compound & system & functional & remark & result \\
\hline
amorphous Ga-Zn-O with Ga:Zn = 1:5 & Ga atom (neighbours O at 1.86, 1.91 and 1.93 Å; nearest metal Zn at 3.02 Å; 1.8 Å from the defect) with the most spin in its sphere at an O vacancy holding one H (charge 0; as H on metal; the missing O was bonded to 1 Ga and 2 Zn; nearest metals Ga at 1.8 Å, Zn at 1.9 Å, Zn at 1.9 Å, Zn at 3.2 Å and Zn at 3.3 Å) & r²SCAN & a learned potential made the glass; it may ionize in a larger cell; this form is never the stable one in HSE06 & s contribution to the local spin moment in the PAW sphere 0.170 electrons; atomic p spin population (PAW sphere) 0.109 electrons; atomic d spin population ρd within the PAW radius -0.001 electrons \\
low-density non-crystalline InGaZnO₄ (mass density 5.24 g/cm³) & H atom (neighbours Zn at 1.75 Å (which has 2 O), In at 1.90 Å (3 O); nearest O at 2.53 and 2.93 Å) at an O vacancy holding one H (charge 0; as H on metal; the missing O was bonded to 2 In, 1 Ga and 1 Zn; nearest metals Zn at 1.7 Å, Ga at 1.9 Å, In at 2.3 Å, In at 2.6 Å and In at 3.9 Å) & LAK on r2SCAN geometries & a learned potential made the glass; this form is never the stable one in HSE06 & s contribution to the local spin moment in the PAW sphere 0.029 electrons \\
amorphous In-Ga oxide (In:Ga = 1:1) & In atom (neighbours O at 2.07, 2.15, 2.18, 2.20, 2.27 and 2.28 Å; nearest metal Ga at 3.20 Å; 6.24 Å from the defect) at an O vacancy holding one H (charge 0; as H on metal; the missing O was bonded to 3 In and 1 Ga; nearest metals Ga at 2.1 Å, In at 2.5 Å, In at 2.7 Å, In at 3.2 Å and In at 3.2 Å) & LAK on r2SCAN geometries & a learned potential made the glass; this form is never the stable one in HSE06 & s contribution to the local spin moment in the PAW sphere 0.003 electrons; atomic p spin population (PAW sphere) 0.000 electrons; atomic d spin population ρd within the PAW radius 0.000 electrons \\
amorphous In-Ga-Zn oxide (In:Ga:Zn = 4:1:1) & In atom (neighbours O at 2.07, 2.11, 2.13, 2.17, 2.19 and 2.47 Å; nearest metal In at 3.23 Å; 5.08 Å from the defect) at an O vacancy with one H 2.0 Å away (charge 0; as H on metal; the missing O was bonded to 3 In and 1 Zn; the metals nearest to the vacant site are In at 1.9 Å, Ga at 1.9 Å, In at 2.5 Å, In at 3.0 Å and Zn at 3.0 Å) & LAK on r2SCAN geometries & a learned potential made the glass; the structure isn't a minimum in HSE06; it may ionize in a larger cell; this form is never the stable one in HSE06 & s contribution to the local spin moment in the PAW sphere 0.001 electrons; atomic p spin population (PAW sphere) 0.000 electrons; atomic d spin population ρd within the PAW radius 0.000 electrons \\
amorphous In-Ga-O with In:Ga = 1:5 & O atom (neighbours Ga at 1.85 Å (which has 4 O), Ga at 1.88 Å (3 O), Ga at 1.90 Å (5 O); 2.54 Å from the defect) at an O vacancy holding one H (charge 0; as H on metal; the missing O was bonded to 4 Ga; nearest metals Ga at 1.9 Å, Ga at 2.1 Å, Ga at 2.5 Å, Ga at 2.5 Å and Ga at 2.6 Å) & LAK on r2SCAN geometries & a learned potential made the glass; it may ionize in a larger cell; this form is never the stable one in HSE06 & s contribution to the local spin moment in the PAW sphere 0.009 electrons; atomic p spin population (PAW sphere) 0.038 electrons \\
amorphous mixed oxide of indium, gallium and zinc in the atomic proportions 2:1:3 & Zn atom (neighbours O at 1.85, 1.87 and 2.10 Å; nearest metal Zn at 2.64 Å; 2.03 Å from the defect) at an O vacancy with one H 3.5 Å away (charge 0; as H on metal; the missing O was bonded to 1 Ga and 3 Zn; the metals nearest to the vacant site are Zn at 1.6 Å, Zn at 2.0 Å, Zn at 2.0 Å, Zn at 2.2 Å and Zn at 3.2 Å) & r²SCAN & a learned potential made the glass; this form is never the stable one in HSE06 & s contribution to the local spin moment in the PAW sphere 0.009 electrons; atomic p spin population (PAW sphere) 0.022 electrons; atomic d spin population ρd within the PAW radius 0.019 electrons \\
amorphous In-Ga-Zn oxide (In:Ga:Zn = 1:2:1) & Ga atom (neighbours O at 1.78, 1.79 and 1.89 Å; nearest metal Zn at 2.73 Å; 1.83 Å from the defect) at an O vacancy with one H 3.8 Å away (charge 0; as H on metal; the missing O was bonded to 1 In and 2 Ga; the metals nearest to the vacant site are In at 1.5 Å, Ga at 1.8 Å, Zn at 2.3 Å, Ga at 2.8 Å and Zn at 3.7 Å) & r²SCAN & a learned potential made the glass; this form is never the stable one in HSE06 & s contribution to the local spin moment in the PAW sphere 0.025 electrons; atomic p spin population (PAW sphere) 0.063 electrons; atomic d spin population ρd within the PAW radius 0.017 electrons \\
amorphous In-Ga-Zn oxide (In:Ga:Zn = 1:3:2) & O atom (neighbours Ga at 1.86 Å (which has 3 O), Ga at 1.88 Å (4 O), Zn at 1.96 Å (4 O); 2.74 Å from the defect) at an O vacancy with one H 3.6 Å away (charge 0; as H on metal; the missing O was bonded to 1 Ga and 3 Zn; the metals nearest to the vacant site are Zn at 1.4 Å, Ga at 1.8 Å, Ga at 3.2 Å, Zn at 3.4 Å and Ga at 3.6 Å) & r²SCAN & a learned potential made the glass; this form is never the stable one in HSE06 & s contribution to the local spin moment in the PAW sphere 0.006 electrons; atomic p spin population (PAW sphere) 0.051 electrons \\
amorphous In-Ga-Zn oxide (In:Ga:Zn = 1:1:4) & Zn atom (neighbours O at 1.90, 1.95, 2.02 and 2.41 Å; nearest metal Zn at 2.74 Å; 3.15 Å from the defect) at an O vacancy with one H 2.2 Å away (charge 0; as H on metal; the missing O was bonded to 4 Zn; the metals nearest to the vacant site are Zn at 1.5 Å, Zn at 2.3 Å, Zn at 2.9 Å, Zn at 3.1 Å and Zn at 3.2 Å) & r²SCAN & a learned potential made the glass; it may ionize in a larger cell; this form is never the stable one in HSE06 & s contribution to the local spin moment in the PAW sphere 0.007 electrons; atomic p spin population (PAW sphere) 0.006 electrons; atomic d spin population ρd within the PAW radius 0.013 electrons \\
amorphous Ga-Zn-O with Ga:Zn = 2:1 & Zn atom (neighbours O at 1.92, 1.96, 2.05 and 2.08 Å; nearest metal Ga at 2.82 Å; 5.16 Å from the defect) at an O vacancy (charge +1; the missing O was bonded to 2 Ga and 1 Zn; nearest metals Ga at 1.9 Å, Zn at 2.2 Å, Ga at 2.7 Å, Ga at 3.1 Å and Ga at 3.3 Å) & LAK on r2SCAN geometries & a learned potential made the glass; this form is never the stable one in HSE06 & s contribution to the local spin moment in the PAW sphere 0.003 electrons; atomic p spin population (PAW sphere) 0.003 electrons; atomic d spin population ρd within the PAW radius 0.002 electrons \\
amorphous In-Ga-O with In:Ga = 1:2 & Ga atom (neighbours O at 1.84, 1.85 and 1.85 Å; nearest metal Ga at 3.14 Å; 1.63 Å from the defect) with the most spin in its sphere at an O vacancy (charge +1; the missing O was bonded to 1 In and 2 Ga; nearest metals Ga at 1.6 Å, In at 1.8 Å, Ga at 2.6 Å, Ga at 3.3 Å and In at 3.4 Å) & LAK on r2SCAN geometries & a learned potential made the glass; this form is never the stable one in HSE06 & s contribution to the local spin moment in the PAW sphere 0.077 electrons; atomic p spin population (PAW sphere) 0.097 electrons; atomic d spin population ρd within the PAW radius 0.007 electrons \\
amorphous mixed oxide of indium, gallium and zinc in the atomic proportions 3:1:1 & O atom (neighbours In at 2.12 Å (which has 5 O), In at 2.21 Å (4 O), In at 2.23 Å (6 O), In at 2.24 Å (6 O); 2.43 Å from the defect) at an O vacancy with one H 3.0 Å away (charge 0; as H on metal; the missing O was bonded to 2 In, 1 Ga and 1 Zn; the metals nearest to the vacant site are In at 2.0 Å, In at 2.1 Å, In at 2.5 Å, Zn at 2.6 Å and Ga at 3.2 Å) & LAK on r2SCAN geometries & a learned potential made the glass; this form is never the stable one in HSE06 & s contribution to the local spin moment in the PAW sphere 0.007 electrons; atomic p spin population (PAW sphere) 0.072 electrons \\